Calculated properties

## β-Si3N4 (P63/m), C on Si's site next to P on Si's site, charge +1, Cs symmetry, local vibrational mode: the 4th highest of 5, in a phonon gap
r²SCAN results
mode kinetic energy fraction on N at 1.69 Å from the defect P atom (higher value of 2 such neighbors): 0.32
proportion of the vibrational mode's kinetic energy carried by an N neighbour 1.69 Å away from the P of the defect (lesser share of 2 such neighbours): 0.28
proportion of the vibrational mode's kinetic energy localised on the phosphorus of the defect: 0.11

## the gas-phase dissociative electron attachment e⁻ + BMe2Br → BMeBr + CH3⁻
PBE0-D3(BJ)//ωB97X-D3(BJ) results
remark: not checked against measurements
thermodynamic threshold energy at 0 K: 4.43 eV

## amorphous In2O3, O atom (bonded to 4 In; 3.77 Å from the defect) at interstitial H (charge +1; as a hydroxyl; nearest metals In at 2.6 Å, In at 2.6 Å, In at 2.8 Å, In at 2.8 Å and In at 3.5 Å)
r²SCAN results
remark: not checked against measurements; a learned potential made the glass; without the cell's charged background, about 0.2 eV higher per unit of positive charge; with the core hole its sign may differ
O 1s binding energy shift without final-state effects, relative to the O average in the defect-free film: 0.41 eV
change in the atom's initial-state O 1s binding energy on introducing the defect: 0.06 eV

## L12 InMg₃ (Pm3̄m, no. 221), Fuchs–Sondheimer p = 0, no grain-boundary scattering, averaged over orientations
r2SCAN + a Boltzmann size-effect model results
remark: not checked against measurements; its bulk resistivity comes from a calculation that missed its lab check
electrical resistivity as a 5 nm thin film at 295 K: 14.9 μΩ-cm
electrical resistivity as a 10 nm thin film at 295 K: 10.7 μΩ-cm
electrical resistivity as a 20 nm thin film at 295 K: 8.43 μΩ-cm
electrical resistivity as a 50 nm thin film at 295 K: 6.98 μΩ-cm

## P substituting for Mo at the (112)[1-10] symmetric tilt grain boundary in C11b MoSi2, 4.89 solute atoms per nm²
r2SCAN + Landauer transport results
remark: this method missed its lab check on pure metals' clean boundaries; may not be converged; sensitive to the cell, as the crystal has few channels
increase in resistance-area product over the clean boundary: 7.8 fΩ m²
area-normalized resistance: 22.7 fΩ m²
mean electron reflectance: 74.7 %
Landauer–Büttiker conductance per unit area: 0.03295 ×10¹⁵ S/m²

## Zn_i in amorphous In₂O₃, in charge state +2, mean value across supercells
HSE06 on r2SCAN geometries results
remark: not checked against measurements; a learned potential made the glass; a lower path may be missing
overall barrier to travel 10 Å from the most stable position: 1.92 eV

## amorphous indium gallium oxide with an atomic In:Ga ratio of 2:1, In atom (bonded to 5 O at 2.08 to 2.33 Å), melt-quench model no. 1, without defects
r2SCAN with semicore states results
remark: such values missed their lab check, which had only other elements; a learned potential made the glass
¹¹⁵In quadrupole coupling C_Q (eQV_zz/h): -232 MHz

## gas-phase ion-pair formation e⁻ + GeHMeCl → GeHMe⁺ + Cl⁻ + e⁻
CCSD(T)//ωB97X-D3(BJ) results
remark: not checked against measurements
thermodynamic threshold energy at 0 K: 7.98 eV

## the reaction MoO(NH)Cl3* + H* → MoO(NH)Cl2* + HCl* on Mo/N-terminated β-Mo2N(001)
optB88-vdW//rev-vdW-DF2 results
remark: this method puts whole depositions too far uphill
reaction energy with each species adsorbed separately: 1.03 eV

## hydroxylated α-Al2O3(0001), with 15.3 bridging OH per nm², band of the bend of OH bonded to two Al (the 3rd highest in wavenumber of 4 such; 2 modes per cell) at the reacting site before the step O-H* + SiMe3Cl → O-SiMe3* + HCl, 1.4 nm² cell
PBEsol results
remark: not checked against measurements; less sure, as it couples to atoms that were held; rough, from few k-points
sum of the two in-plane components of the infrared intensity per cell: 310 km/mol

## NiSi(010) (clean surface, Pnma indexing, b = shortest axis), O atom (bonded to C, and to Si of the surface) of intact adsorbed HCOOH, coverage = 0.89/nm2
PBEsol ΔSCF on r2SCAN+rVV10 geometries results
remark: its lab check passed, but had no case like this; the thin slab distorts; the surface is metastable, as it has a lower form
Fermi-referenced O 1s XPS binding energy calibrated to a single measured peak: 531.82 eV

## addition reaction WO₂Cl₂ + SiH₄ → WO(SiH₃)(OH)Cl₂ in the gas phase
ωB97X-D3(BJ) results
W partial charge in the first reactant (Hirshfeld scheme): 0.78 e
R_H–Si (reacting bond in reactant 2): 1.48 Å
second-reactant Mayer bond order for the H–Si bond that undergoes reaction: 0.96

## bare Ru(0001), surface Ru atom (bonded to 9 Ru, and to C of the adsorbate; 0.1 Å above the adsorbate-free surface's top heavy atom; one of 2 alike) beside intact adsorbed benzotriazole, coverage 0.99 per nm²
r2SCAN ΔSCF on r2SCAN+rVV10 geometries results
remark: its lab check passed, but had no case like this
Fermi-referenced Ru 3d5/2 XPS binding energy calibrated to a single measured peak: 279.57 eV
Ru 3d5/2 relative binding energy (substrate line set to zero): -0.42 eV
initial-state contribution to the substrate-referenced ruthenium 3d5/2 binding-energy shift: -0.37 eV
relaxation contribution to the Ru 3d5/2 chemical shift with respect to the substrate peak: -0.05 eV

## amorphous multicomponent oxide with In, Ga and Zn cations in a mole ratio of 1:2:1, O atom (bonded to 3 Ga and 1 Zn; 3.45 Å from the defect) at an O vacancy holding one H (charge -1; as H on metal; the missing O was bonded to 3 Ga; nearest metals Ga at 1.4 Å, Zn at 2.0 Å, Ga at 2.3 Å, Zn at 3.0 Å and Ga at 3.2 Å)
HSE06 on r2SCAN geometries results
remark: such values missed their lab check; a learned potential made the glass; metals trap two of the electrons, and in HSE06 such forms are almost never as stable as charge +1; the sign means little, as η is near 1
C_Q(¹⁷O): -2.28 MHz

## compacted amorphous SiO₂, reaction Si-O + HF → Si-F + H-O of one molecule with one Si-O bond, one bond chosen as representative, 1.62 Å long, coordination 4 O at the attacked Si and 2 Si at the leaving O, angle at that O 139°
transition-state theory on r2SCAN+rVV10 results
remark: not checked against measurements; the glass is a bond-switching model; rough, as the saddle's unstable mode wasn't resolved; the attacked bond doesn't fully break; no tunnelling or back reaction
log₁₀ A (pre-exponential factor A in s⁻¹, with zero-point correction, 25 °C): 12.9
log10 of the rate constant in s⁻¹ from the pre-reaction complex at 400 °C: 4.2
common logarithm of the rate per bond in s⁻¹ at sorption equilibrium with 1 bar of gas at 400 °C: -2.8
log₁₀ A (pre-exponential factor A in s⁻¹, with zero-point correction, 400 °C): 12.5
log10 of the rate constant in s⁻¹ from the pre-reaction complex at 900 °C: 7.5
common logarithm of the rate per bond in s⁻¹ at sorption equilibrium with 1 bar of gas at 900 °C: 0.7

## monoclinic indium gallium zinc oxide (InGaZnO₄) (P2/m, no. 10), nearest-neighbor Hf_In–Va_Ga pair, Ga and Zn ordered in rows, charge -1, spin 1/2, on the In site with 6 O at a mean 2.19 Å, about C1 symmetry, nucleus: O with 2 Ga at 1.90 to 1.91 Å and 1 Zn at 1.99 Å, 2.61 Å from the atom with the most spin
HSE06 results
PAW-sphere p spin population of the atom: 0.027 electrons